{"formula": "B2NP", "sg": "Pmn21", "case": "-2.25% uniaxial strain along [010]", "xc": "PBEsol+D3", "strain energy [meV atom⁻¹]": 7.886, "longitudinal stress in uniaxial tension (+) or compression (−) [GPa]": -13.20}